{"compound": "In₃Sc₇N₂", "space_group": "I4/mmm", "system": "element: Sc", "method": "r2SCAN+U+V (U and V by linear response)", "band gap by r2SCAN+U+V [eV]": 0.00}